At the HSE06 level, the Zr-Sc pair (Zr_Hf–Sc_Hf) in monoclinic hafnium(IV) oxide (P2_1/c) (charge +1, spin 1, about C1 symmetry, nucleus: Zr with 7 O at 2.04 to 2.28 Å, part of the defect, 4.53 Å from the atom with the most spin) shows a quadrupole coupling eQVzz/h of ⁹¹Zr of -18.2 MHz, a field-gradient asymmetry η of 0.63, a net spin on the atom (in its Voronoi cell) of -0.002 electrons and a net d spin on the atom (in its PAW sphere) of -0.002 electrons.

According to DD-PBE0 on HSE06 geometries, Cl on O's site next to Hf on Zr's site in monoclinic ZrO2 (P21/c) (charge 0, spin 1/2, on the O site with 3 Zr at a mean 2.09 Å, about C1 symmetry, nucleus: Zr with 7 O at 2.03 to 2.32 Å, 4.02 Å from the atom with the most spin) (remark: not checked against measurements) has a quadrupole coupling eQVzz/h of ⁹¹Zr of -26.9 MHz.

According to DD-PBE0 on HSE06 geometries, Zr on Si's site next to interstitial Cu in alpha-quartz SiO2 (P3221) (charge 0, spin 1/2, about C1 symmetry, nucleus: Zr with 4 O at 1.93 to 2.00 Å and 1 Cu at 2.61 Å, part of the defect, 2.61 Å from the atom with the most spin) (remark: not checked against measurements; this charge is never the stable one) has a quadrupole coupling eQVzz/h of ⁹¹Zr of 32.7 MHz.

According to DD-PBE0 on HSE06 geometries, the W-La pair (W_Hf–La_Zr) in HfZrO4 (hafnium zirconate) (Pc) (polar orthorhombic phase, Hf and Zr in alternate (001) planes, charge -2, spin 3/2, about C1 symmetry, nucleus: Zr with 7 O at 2.05 to 2.22 Å, 3.48 Å from the atom with the most spin) (remark: not checked against measurements) has a quadrupole coupling eQVzz/h of ⁹¹Zr of 30.0 MHz.